Calculated properties

manganese iron silicide MnFe3Si8 (space group P4/mmm) | DFT-r2SCAN | field gradient Vzz (Mn) 0.58 ×10²¹ V/m² | field gradient's asymmetry (Mn) 0.00 | quadrupole coupling size (Mn) 4.64 MHz | highest NQR line (Mn) 1.39 MHz
SrAgSn intermetallic (space group Imm2) | DFT-r2SCAN | states at the Fermi level 0.33 per eV per atom
ZrCrAl5 (space group P4/mmm) | DFT-r2SCAN | elastic constant (C11) 190 GPa | elastic constant (C12) 21.9 GPa | elastic constant (C13) 73.9 GPa | elastic constant (C33) 173 GPa | elastic constant (C44) 83.9 GPa | elastic constant (C66) 49.8 GPa
CsCoF4 (space group I4/mcm) | r2SCAN+U | mean Bader basin volume (Cs) 34.5 Å³ | mean Bader basin volume (Co) 7.3 Å³ | mean Bader basin volume (F) 15.0 Å³
Sr2Te3O8 (space group C2/c) | DFT-r2SCAN | bulk over shear modulus 2.07 | longitudinal sound speed 2.81 km/s | transverse sound speed 1.52 km/s | mean sound speed 1.70 km/s | Debye temperature 181 K | minimum lattice thermal conductivity 0.42 W/(m K)
Ag2Al5 intermetallic (space group C2/m) | DFT-r2SCAN | elastic constant (C44) 53.7 GPa | elastic constant (C55) 37.7 GPa | elastic constant (C66) 39.7 GPa | elastic constant (C15) 15.6 GPa | elastic constant (C25) 7.8 GPa | elastic constant (C35) -19.2 GPa
YPt4 intermetallic (space group Imma) | DFT-r2SCAN | absorption of a small sphere in water (400 to 700 nm) 14 μm²/μm³ | absorption of a small sphere in water (700 to 1350 nm) 4.1 μm²/μm³
scandium cobalt arsenide ScCoAs (space group P2_1/m) | DFT-r2SCAN | electrons per atom (filled shells, Sc 3d) 2.0 | band centre from the Fermi level (filled shells, Sc 3d) -2.52 eV | electrons per atom (filled shells, Co 3d) 7.9 | band centre from the Fermi level (filled shells, Co 3d) -1.90 eV | electrons per atom (filled shells, As 4s) 1.5 | band centre from the Fermi level (filled shells, As 4s) -12.20 eV
Mg3RhBi intermetallic (space group Pm) | DFT-r2SCAN | plasma frequency 3.48 eV | rms Fermi velocity 5.55 ×10⁵ m/s | resistivity times mean free path 24.8 ×10⁻¹⁶ Ω m² | lowest plasma frequency 2.03 eV | highest plasma frequency 4.63 eV | resistivity times mean free path along best axis 15.5 ×10⁻¹⁶ Ω m²
BaAgIn2 (space group Cmcm) | DFT-r2SCAN | wavelength (dip in reflectance) 630 nm | reflectance (dip in reflectance) 51 %
rubidium lutetium copper telluride RbLuCuTe3 (space group Cmcm) | r2SCAN+rVV10 | quadrupole coupling size (Lu) 550 MHz | highest NQR line (Lu) 114 MHz | field gradient Vzz (Cu) -1.68 ×10²¹ V/m² | field gradient's asymmetry (Cu) 0.57 | quadrupole coupling size (Cu) 8.95 MHz | highest NQR line (Cu) 4.71 MHz
titanium manganese phosphide TiMn3P2 (space group C2/m) | DFT-r2SCAN | nearest neighbours (Mn–P) 2.20 Å | nearest neighbours (Ti–P) 2.62 Å | nearest neighbours (Ti–Mn) 2.77 Å